| formula | case | method | remark | enthalpy relative to the separated reactants at 298 K [kJ mol⁻¹] |
|---|---|---|---|---|
| reactant complex of the gas-phase reaction Hf(CH3O)(MeCp)2(CH3) + SiH3OH → Hf(OSiH3)(MeCp)2(CH3) + CH3OH | singlet; second reactant: a molecular model of a lone silanol, in its smallest model; surface modeled: silica | PBE0-D3(BJ)//ωB97X-D3(BJ) | not checked against measurements | -38.5 |
| reactant complex of the gas-phase insertion NbH3Cp2 + SiH2 → NbH2(SiH3)Cp2 | multiplicity = 1 | PBE0-D3(BJ)//ωB97X-D3(BJ) | not checked against measurements | -122.6 |
| reactant complex of the gas-phase protolysis Ru(dmpd)2 + HCOOH → Ru(HCOO)(dmpd) + Hdmpd | singlet; Hdmpd: 2,4-dimethyl-1,3-pentadiene, dmpd: 2,4-dimethylpentadienyl | PW6B95-D3(BJ)//ωB97X-D3(BJ) | not checked against measurements | -31.5 |
| post-reactive complex for Hf(CH3O)4 + Si2H6 → Hf(CH3O)3(SiH3) + SiH3OCH3 (silylation, gas phase) | multiplicity = 1 | ωB97M-V//ωB97X-D3(BJ) | not checked against measurements | -1.5 |